Calculated properties

Within PBEsol on r²SCAN geometries, Sc impurity in trinickel silicide (Pm-3m, No. 221) (chemical-potential range limited by precipitation of the pure elements or by vacancies forming spontaneously, without other compounds as competing phases) (remark: the same calculation in r2SCAN missed its lab check; this route is in doubt) is found to have a Ni-rich equilibrium activation enthalpy of diffusion via V_Ni, with its most stable site as the zero of energy of 4.31 eV and an equilibrium activation energy for diffusion by the Ni vacancy mechanism, relative to its most stable site (Si-rich limit) of 1.83 eV.